DFT results

MgGeSi2N4 (I-4, No. 82) was studied in optB86b-vdW (remark: doubtful: the gap is so narrow that the bands may be crossed or inverted), where its calculated smallest direct gap equals 1.211 eV.

Within PBEsol+D3(BJ), CdCu2SiS4 (Pmn21, No. 31) (under 5 GPa) is found to have a calculated smallest direct gap of 1.181 eV. Experimentally, CdCu2SiS4 (orthorhombic, Pmn21) at ambient pressure has a band gap of 2.45 eV.

C5H5ClIN (P21/m, No. 11) was studied in DD-r2SCANH, where its calculated smallest direct gap equals 4.381 eV.

C10HgMn2O10 (P-1, No. 2) (biaxially strained by +4.5% in the (010) plane, cell otherwise fixed) was studied in RS-DDH, where its calculated smallest direct gap equals 5.121 eV.